AgCuHgSiSe4 in I-4, (001) surface, ending in Ag (out of AgCu) over 2 Se, from the bulk band edges; r2SCAN; electron affinity χ 4.67 eV
FeAlF6 in R-3, (10-14) surface, ending in F over F and FeAlF2, from the bulk band edges; r2SCAN+U; electron affinity χ 7.76 eV
La3NS3(101) slab in Pnma, terminated by S (out of LaS2) over LaS (out of LaS2) and La, from the bulk band edges; r2SCAN; electron affinity χ 3.51 eV
K2PdBr4 in P4/mmm, (110) surface, ending in half a plane of K over Br, from the bulk band edges; r2SCAN+rVV10; electron affinity χ 3.53 eV
ZrCl4 in P2/c, (110) surface, ending in Cl over Cl, from the bulk band edges; r2SCAN+rVV10; electron affinity χ 4.39 eV
CoCu2Sr2O2Se2(101) slab in I4/mmm, terminated by CoO over Se, from the bulk band edges; r2SCAN; electron affinity χ 3.43 eV
zircon-type tantalum borate(101) slab, terminated by BO over O, from the bulk band edges; HSE06; electron affinity χ 2.93 eV
wolframite-type scandium tantalate(011) slab, terminated by O over Sc, from the bulk band edges; r2SCAN; electron affinity χ 1.76 eV